DFT results

According to r2SCAN+rVV10, the P21/c phase of ZrO2 (epitaxial constraint: polar phase (011), biaxial strain +1%, orientation chosen by lowest energy for this phase) has an average in-plane normal stress, (σ1 + σ2)/2, tension positive of -0.1 GPa.